Formula & Space group & Case & Functional & Result \\
\hline
RuPt₅ & C2/m, #12 & 99Ru Mössbauer effect & DFT-r2SCAN & Ru isomer shift relative to Ru metal -0.34 mm/s; Ru quadrupole coupling constant 0.09 mm/s; Ru-site Vzz 1.10 ×10²¹ V/m²; Ru-site field-gradient asymmetry parameter 0.55 \\
YRuZn₂ & Pnma, #62 & 99Ru Mössbauer effect & DFT-r2SCAN & Ru isomer shift relative to Ru metal -0.18 mm/s; Ru quadrupole coupling constant 0.83 mm/s; Ru-site Vzz 10.7 ×10²¹ V/m²; Ru-site field-gradient asymmetry parameter 0.15 \\
Sr10RhRu4O20 & I4/m & 99Ru Mössbauer spectrum & DFT-r2SCAN & Ru isomer shift relative to Ru metal -0.22 mm/s; Ru quadrupole coupling constant 0.39 mm/s; Ru-site Vzz 4.97 ×10²¹ V/m²; Ru-site field-gradient asymmetry parameter 0.18 \\
ScVRu₂ & Fm3̄m, #225 & 99Ru Mössbauer effect & DFT-r2SCAN & Ru isomer shift relative to Ru metal -0.02 mm/s; Ru quadrupole coupling constant 0.00 mm/s \\
Hf₂RuAu & P4/mmm, #123 & 99Ru Mössbauer effect & DFT-r2SCAN & Ru isomer shift relative to Ru metal -0.02 mm/s; Ru quadrupole coupling constant 0.06 mm/s; Ru-site Vzz 0.73 ×10²¹ V/m²; Ru-site field-gradient asymmetry parameter 0.00 \\
TaFeRuGe & F4̄3m, #216 & 99Ru Mössbauer effect & DFT-r2SCAN & Ru isomer shift relative to Ru metal -0.28 mm/s; Ru quadrupole coupling constant -0.05 mm/s; Ru-site Vzz -0.58 ×10²¹ V/m²; Ru-site field-gradient asymmetry parameter 0.00 \\
YRuGa₂ & P2₁/m, #11 & 99Ru Mössbauer effect & DFT-r2SCAN & Ru isomer shift relative to Ru metal -0.34 mm/s; Ru quadrupole coupling constant -0.43 mm/s; Ru-site Vzz -5.58 ×10²¹ V/m²; Ru-site field-gradient asymmetry parameter 0.68 \\
V₃WRu₂ & P4/mmm, #123 & 99Ru Mössbauer effect & DFT-r2SCAN & Ru isomer shift relative to Ru metal 0.06 mm/s; Ru quadrupole coupling constant -0.20 mm/s; Ru-site Vzz -2.60 ×10²¹ V/m²; Ru-site field-gradient asymmetry parameter 0.00 \\
Ce₂YRu₂ & C2/c, #15 & 99Ru Mössbauer effect & DFT-r2SCAN & Ru isomer shift relative to Ru metal -0.08 mm/s; Ru quadrupole coupling constant 1.18 mm/s; Ru-site Vzz 15.3 ×10²¹ V/m²; Ru-site field-gradient asymmetry parameter 0.84 \\
Sc₃RuAl₂ & P4/mmm, #123 & 99Ru Mössbauer effect & DFT-r2SCAN & Ru isomer shift relative to Ru metal -0.08 mm/s; Ru quadrupole coupling constant 0.14 mm/s; Ru-site Vzz 1.80 ×10²¹ V/m²; Ru-site field-gradient asymmetry parameter 0.00 \\
Ru₂Pt & I4/mmm, #139 & 99Ru Mössbauer effect & DFT-r2SCAN & Ru isomer shift relative to Ru metal -0.06 mm/s; Ru quadrupole coupling constant -0.02 mm/s; Ru-site Vzz -0.26 ×10²¹ V/m²; Ru-site field-gradient asymmetry parameter 0.00 \\
Ru₂Ga & I4/mmm, #139 & 99Ru Mössbauer effect & DFT-r2SCAN & Ru isomer shift relative to Ru metal -0.17 mm/s; Ru quadrupole coupling constant -0.09 mm/s; Ru-site Vzz -1.19 ×10²¹ V/m²; Ru-site field-gradient asymmetry parameter 0.00 \\
MnRuPdAl & F4̄3m, #216 & 99Ru Mössbauer effect & DFT-r2SCAN & Ru isomer shift relative to Ru metal -0.45 mm/s; Ru quadrupole coupling constant 0.02 mm/s; Ru-site Vzz 0.30 ×10²¹ V/m²; Ru-site field-gradient asymmetry parameter 0.00 \\
TaFeRuIr & Pmmm & 99Ru Mössbauer spectrum & DFT-r2SCAN & Ru isomer shift relative to Ru metal -0.10 mm/s; Ru quadrupole coupling constant 0.49 mm/s; Ru-site Vzz 6.27 ×10²¹ V/m²; Ru-site field-gradient asymmetry parameter 0.95 \\
La₃Ru₂Ga₉ & Immm, #71 & 99Ru Mössbauer effect & DFT-r2SCAN & Ru isomer shift relative to Ru metal -0.58 mm/s; Ru quadrupole coupling constant -0.17 mm/s; Ru-site Vzz -2.15 ×10²¹ V/m²; Ru-site field-gradient asymmetry parameter 0.09 \\
Sc₂RuGa & P4/mmm, #123 & 99Ru Mössbauer effect & DFT-r2SCAN & Ru isomer shift relative to Ru metal -0.06 mm/s; Ru quadrupole coupling constant 0.48 mm/s; Ru-site Vzz 6.19 ×10²¹ V/m²; Ru-site field-gradient asymmetry parameter 0.00 \\
YRuPdSi₂ & I4̄m2, #119 & 99Ru Mössbauer effect & DFT-r2SCAN & Ru isomer shift relative to Ru metal -0.36 mm/s; Ru quadrupole coupling constant -0.27 mm/s; Ru-site Vzz -3.55 ×10²¹ V/m²; Ru-site field-gradient asymmetry parameter 0.00 \\
ScRuAl4 & Pmma & 99Ru Mössbauer spectrum & DFT-r2SCAN & Ru isomer shift relative to Ru metal -0.16 mm/s; Ru quadrupole coupling constant -0.17 mm/s; Ru-site Vzz -2.18 ×10²¹ V/m²; Ru-site field-gradient asymmetry parameter 0.63 \\
h-ZrRuP & P-62m & 99Ru Mössbauer spectrum & DFT-r2SCAN & Ru isomer shift relative to Ru metal -0.41 mm/s; Ru quadrupole coupling constant -0.29 mm/s; Ru-site Vzz -3.73 ×10²¹ V/m²; Ru-site field-gradient asymmetry parameter 0.63 \\
Ni₂RuZnN & P4/mmm, #123 & 99Ru Mössbauer effect & DFT-r2SCAN & Ru isomer shift relative to Ru metal -0.50 mm/s; Ru quadrupole coupling constant 0.05 mm/s; Ru-site Vzz 0.70 ×10²¹ V/m²; Ru-site field-gradient asymmetry parameter 0.00 \\
Ba3Ru2TaO9 & P63/mmc & 99Ru Mössbauer spectrum & DFT-r2SCAN & Ru isomer shift relative to Ru metal -0.41 mm/s; Ru quadrupole coupling constant 1.16 mm/s; Ru-site Vzz 14.9 ×10²¹ V/m²; Ru-site field-gradient asymmetry parameter 0.00 \\
ScNbRu2 & P4/mmm & 99Ru Mössbauer spectrum & DFT-r2SCAN & Ru isomer shift relative to Ru metal -0.03 mm/s; Ru quadrupole coupling constant 0.07 mm/s; Ru-site Vzz 0.94 ×10²¹ V/m²; Ru-site field-gradient asymmetry parameter 0.16 \\
LaRuO₄F & C2/m, #12 & 99Ru Mössbauer effect & DFT-r2SCAN & Ru isomer shift relative to Ru metal 0.44 mm/s; Ru quadrupole coupling constant 0.09 mm/s; Ru-site Vzz 1.16 ×10²¹ V/m²; Ru-site field-gradient asymmetry parameter 0.87 \\
Ta2Nb2Ru & I4/mmm & 99Ru Mössbauer spectrum & DFT-r2SCAN & Ru isomer shift relative to Ru metal -0.05 mm/s; Ru quadrupole coupling constant -0.64 mm/s; Ru-site Vzz -8.31 ×10²¹ V/m²; Ru-site field-gradient asymmetry parameter 0.00 \\
NiRuAs₄ & P2/m, #10 & 99Ru Mössbauer effect & DFT-r2SCAN & Ru isomer shift relative to Ru metal -0.40 mm/s; Ru quadrupole coupling constant 1.04 mm/s; Ru-site Vzz 13.4 ×10²¹ V/m²; Ru-site field-gradient asymmetry parameter 0.67 \\
CaLa₂Ru & R3̄m, #166 & 99Ru Mössbauer effect & DFT-r2SCAN & Ru isomer shift relative to Ru metal 0.35 mm/s; Ru quadrupole coupling constant -0.14 mm/s; Ru-site Vzz -1.80 ×10²¹ V/m²; Ru-site field-gradient asymmetry parameter 0.00 \\
Ti₂TaRu & P4/mmm, #123 & 99Ru Mössbauer effect & DFT-r2SCAN & Ru isomer shift relative to Ru metal 0.05 mm/s; Ru quadrupole coupling constant -0.02 mm/s; Ru-site Vzz -0.26 ×10²¹ V/m²; Ru-site field-gradient asymmetry parameter 0.00 \\
WCo₂RuP₄ & P6̄m2, #187 & 99Ru Mössbauer effect & DFT-r2SCAN & Ru isomer shift relative to Ru metal -0.43 mm/s; Ru quadrupole coupling constant -0.27 mm/s; Ru-site Vzz -3.54 ×10²¹ V/m²; Ru-site field-gradient asymmetry parameter 0.00 \\
V₄FeRu & P4/mmm, #123 & 99Ru Mössbauer effect & DFT-r2SCAN & Ru isomer shift relative to Ru metal 0.13 mm/s; Ru quadrupole coupling constant -0.19 mm/s; Ru-site Vzz -2.48 ×10²¹ V/m²; Ru-site field-gradient asymmetry parameter 0.00 \\
Sr₃Fe₂RuO₉ & P4/mmm, #123 & 99Ru Mössbauer effect & DFT-r2SCAN & Ru isomer shift relative to Ru metal 0.00 mm/s; Ru quadrupole coupling constant -0.80 mm/s; Ru-site Vzz -10.3 ×10²¹ V/m²; Ru-site field-gradient asymmetry parameter 0.07 \\
ZrRuGa₂ & P2₁/m, #11 & 99Ru Mössbauer effect & DFT-r2SCAN & Ru isomer shift relative to Ru metal -0.33 mm/s; Ru quadrupole coupling constant 0.39 mm/s; Ru-site Vzz 5.07 ×10²¹ V/m²; Ru-site field-gradient asymmetry parameter 0.65 \\
Ta6RuGa & Pm-3 & 99Ru Mössbauer spectrum & DFT-r2SCAN & Ru isomer shift relative to Ru metal 0.09 mm/s; Ru quadrupole coupling constant 0.00 mm/s \\